Calculated properties

## LaMgNiSn2 (space group P4/nmm, tetragonal), 119Sn Mössbauer effect
r2SCAN results
mean isomer shift against CaSnO3 or SnO2: 1.77 mm/s

## Ti2Co2Au (space group P4/mbm, tetragonal)
r2SCAN results
sizes of spin moments (with spin-orbit coupling, Co): 0.71 μB

## Y2(CN2)NI (space group Cmmm)
r2SCAN results
energy of formation: -1.36 eV per atom

## Ba2MgGa (space group R3m, rhombohedral)
r2SCAN+rVV10 results
resistivity times mean free path along worst axis: 410 ×10⁻¹⁶ Ω m²

## Sc2BiAs (space group P6_3/mmc, hexagonal)
r2SCAN results
resistivity times mean free path along worst axis: 57.4 ×10⁻¹⁶ Ω m²

## Ru2ZrSn (space group P4/mmm, tetragonal)
r2SCAN results
energy of formation: -0.58 eV per atom

## CrTi3Te8 (space group R-3m, rhombohedral)
r2SCAN+rVV10 results
sizes of spin moments (with spin-orbit coupling, Cr): 3.00 μB

## Ca2CeBr6 (space group C2/m)
r2SCAN+rVV10 results
mean Bader charge (Ca): 1.55 e
mean Bader charge (Ce): 1.56 e
mean Bader charge (Br): -0.78 e

## NbPOCl8 (space group Pnma)
HSE06 results
calculated least direct gap: 3.63 eV
calculated band gap with spin-orbit coupling: 3.59 eV

## AuGa2Se4 (space group P-42m, tetragonal)
r2SCAN+rVV10 results
interband ε2 (3 eV): 3.4
interband ε2 (5 eV): 8.2

## Mg2Ni7 (space group C2/m, monoclinic)
r2SCAN results
elastic constant (C46): 17.4 GPa

## GaSn4 (space group C2/m, monoclinic)
r2SCAN results
width of hyperbolic range: 0.00 eV
mean interband ε2 from 800 to 2500 nm: 104

## Ti2FeB2 (space group P4/mbm, tetragonal)
r2SCAN results
largest spin moment within a sphere: 0.85 μB
best other order less best altermagnet: -0.7 meV per magnetic atom

## SrAgAuIn (space group R3m, rhombohedral)
r2SCAN results
wavelength (dip in reflectance): 400 nm
reflectance (dip in reflectance): 36 %

## Fe2Rh5Pt (space group I4/mmm)
r2SCAN results
bulk modulus: 248 GPa

## SrPtP2 (space group Cmcm, orthorhombic)
r2SCAN results
field gradient Vzz (Sr): -2.42 ×10²¹ V/m²
field gradient's asymmetry (Sr): 0.57
quadrupole coupling size (Sr): 17.8 MHz
highest NQR line (Sr): 2.90 MHz
field gradient Vzz (P): 6.24 ×10²¹ V/m²
field gradient's asymmetry (P): 0.21

## Ca3Pt7Si4 (space group C2/m, monoclinic)
r2SCAN results
bulk modulus: 137 GPa

## MgGa2H2F6 (space group P-3m1, trigonal)
r2SCAN+rVV10 shifted to the HSE06 gap results
refractive index at long wavelengths: 1.42
electronic permittivity: 2.01
refractive index at 589 nm: 1.43
birefringence at long wavelengths: 0.013
birefringence at 589 nm: 0.014
Abbe number: 64

## C13H9BrO (space group P-1, triclinic)
HSE06 results
calculated band gap: 3.98 eV

## Pr2Mo4O15 (space group P-1, triclinic)
r2SCAN results
hole mass (at 4° from [1−10]): 7.7 m_e
hole mass (at 11° from the normal to the ab plane): 27 m_e
hole mass (at 11° from [110]): 30 m_e

## V3Cu2 (space group I4/mmm, tetragonal)
r2SCAN results
reflectance (450 nm): 57 %
reflectance (550 nm): 58 %
reflectance (633 nm): 58 %
reflectance (650 nm): 58 %

## Rb2Y2NpSe6 (space group C2/m)
r2SCAN+rVV10 results
sizes of spin moments (with spin-orbit coupling, Np): 2.89 μB

## YScIrCu (space group F-43m)
r2SCAN results
volume: 18.5 Å³ per atom

## Ba2MgPt4Sn3 (space group P-4m2, tetragonal)
r2SCAN results
states at the Fermi level per eV per atom of its element (Ba 5d): 0.64
states at the Fermi level per eV per atom of its element (Pt 5d): 0.32
states at the Fermi level per eV per atom of its element (Sn 5s): 0.049
states at the Fermi level per eV per atom of its element (Sn 5p): 0.75